DFT results

- Ta3Nb5C4 in P3m1, W substituting for Ta (site 1 of 3), 1 in 12: DFT (PBEsol) density of states within about 0.4 eV of the Fermi level 0.414 states/eV per atom